DFT results

CsNaBi2Ti4O12 in Amm2 by r2SCAN => volume 13.9 Å³/atom
rhombohedral ordered Ga0.375Al0.625Sb0.875As0.125 in R3m, No. 160 by PET-MAD-S 1.6+D3(BJ) (machine-learned potential) => volume 28.0 Å³/atom
orthorhombic ordered Zr0.5Ti1.5Si in Fmm2, No. 42 by PET-OMat-S (machine-learned potential) => lowest optical phonon at the zone centre (negative if imaginary) 150.9 cm⁻¹
monoclinic Ba2SrIn2As4 in C2/m, No. 12, +1.6% biaxial strain parallel to (001) by PBEsol => volume 29.7 Å³/atom
rhombohedral ordered Bi2Se1.5Te1.5 in R3m, No. 160, [11-20] axis strained uniaxially by +2.4% by r²SCAN+D3(BJ) => volume 32.1 Å³/atom
Rb2TlTb3S6 in C2/m by HISS => calculated band gap 3.15 eV
orthorhombic Sr4Al5Cd in Amm2, No. 38 by PBEsol => density of states within about 0.2 eV of the Fermi level 0.663 states/eV per atom
monoclinic Na2AuBi3ZrS8 in C2/m, No. 12, lattice fixed to that of Na2AgBi3ZrS8 by HSE06 => calculated band gap 0.76 eV
Al2PAs in P4/mmm by GFN1-xTB (tight binding) => shear modulus (Hill average) 37.53 GPa, Young's modulus (Hill average) 98.73 GPa, elastic constant C11 135.6 GPa, elastic constant C12 83.85 GPa, elastic constant C13 43.23 GPa, elastic constant C33 190.8 GPa
Y5CoLi4 in P4/mmm by HSE06 => calculated band gap 0.00 eV
monoclinic Sr2ZrIrO6 in C2/m, No. 12, at a pressure of 4 GPa by r2SCAN => magnetic moment 0.10 μB/atom
orthorhombic RhPt3Cu2Al3 in Pmm2, No. 25 by MACE-MPA-0 (machine-learned potential) (remark: without LO-TO splitting) => highest zone-center phonon 375 cm-1
orthorhombic Nb2WCo4Ag in Pmmm, No. 47, [100] axis strained uniaxially by -3% by PBEsol => density of states within about 0.2 eV of the Fermi level 0.937 states/eV per atom, energy relative to the unstrained cell 6.324 meV/atom, uniaxial stress, positive in tension -4.735 GPa
Ta2Nb7 in C2/m, at 4 GPa by r²SCAN+rVV10 => volume 17.5 Å³/atom
tetragonal ordered Sn0.25Si0.75 in P-4m2, No. 115 by r2SCAN => calculated band gap 0.39 eV
orthorhombic NbSe in Cmcm, No. 63 by SCAN => density of states within about 0.4 eV of the Fermi level 0.676 states/eV per atom